Task: estimate the SCAN result for SrCaRu2O6 (space group P4/mmm, #123) (remark: doubtful).
Answer: density of electronic states g(E) within roughly 0.2 eV on either side of the Fermi level 0.224 states/eV per atom and spin polarization P close to the Fermi level -83.13 %

Q: What does GGA-PBE give for NbW (space group Cmmm, #65) (lattice parameters set to VW values)?
A: The density of electronic states g(E) within roughly 0.2 eV on either side of the Fermi level is 0.494 states/eV per atom and the ⟨vF⟩ is 9.232 10⁵ m/s.